Calculated properties

compound & symmetry & system & functional & remark & result \\
\hline
yttrium cobalt aluminum germanide Y₂CoAl₄Ge₂ & I4/mmm, #139 & (101) face, 8.0-Å-thick slab & r2SCAN & - & work function 3.90 eV \\
K2CrOF5 & C2/c & neutral He interstitial, 36-atom cell & HSE06 & - & theoretical widest gap near the Fermi level 3.958 eV; theoretical gap between filled and empty levels 3.958 eV; net spin moment of the cell 4 μB; largest spin moment on one atom 1.040 μB \\
platinum cobalt oxide PtCoO₂ & R3̄m, #166 & tellurium-on-cobalt substitution, substituted fraction x = 1/7 & r2SCAN & - & lattice constant a 2.891 Å; lattice constant c 18.02 Å; mean distance from the doped site to its 6 nearest neighbours 2.127 Å; change in volume per atom 6.315 % \\
Ta₄Se₃S₅ & Cm, #8 & - & HSE06+D3(BJ) & - & formation energy -1.11 eV per atom \\
MgCd2Se3 & Cc & - & PBEsol & - & volume 27.5 Å³ per atom \\
MgTi4N5 & Immm & (010) surface, 6.3 Å film & r2SCAN & - & theoretical band gap 0.00 eV \\
K2NaZnF6 & I4/m & Al substituting for Zn, 1 in 4 & LDA & doubtful: it includes the strain energy of another functional's geometry & substitution energy -8.19 eV \\
Sr6Ru3O14 & P3 & Os substituting for Ru (site 2 of 3), 1 in 6 & BLYP & not the ground state & density of states within about 0.4 eV of the Fermi level 0.335 states/eV per atom; spin polarisation near the Fermi level -20.92 %; net spin moment of the cell 11.95 μB; largest spin moment on one atom 1.792 μB \\
delafossite AlCuO₂ & R3̄m, #166 & titanium-on-aluminum substitution, substituted fraction x = 1/16 & HSE06 & doubtful & theoretical widest gap near the Fermi level 2.304 eV \\
super-Cmcm InSb & - & silicon-on-indium substitution (site 1 of 2), substituted fraction x = 1/12 & WC & doubtful: it includes the strain energy of another functional's geometry & substitution energy 0.92 eV \\
Ba₃Sr₂Ca intermetallic & Cmmm, #65 & (100) face, 16.6-Å-thick slab & HSE06 & - & theoretical band gap 0.00 eV \\
Ta3Ru4Cu & Pmmm & neutral Ta vacancy (14-fold site), 32-atom cell, from the pure elements & r²SCAN+rVV10 & - & formation energy 3.15 eV \\